First-principles data

| Crystal | Space group | Theory | Result |
|---|---|---|---|
| RhLa4Si5O18 | No. 1 | r2SCAN meta-GGA | cell volume per atom 14.2 A^3/atom |
| Al2CS | I-42d | HSEsol | calculated smallest direct band-gap energy Eg,dir 2.42 eV; crystal density 2.72 g/cm³; decomposition energy (negative if stable) -21 meV atom⁻¹ |
| Bi3S4 | No. 166 | r2SCAN+D4 | crystal density 6.79 g/cm³; decomposition energy (negative if stable) 115 meV atom⁻¹; density of states at the Fermi level 0.32 per eV per atom |
| Sr16MnCr7Sb8O48 | I4/m | HSE06 hybrid DFT | net magnetization 0.01 μB/atom |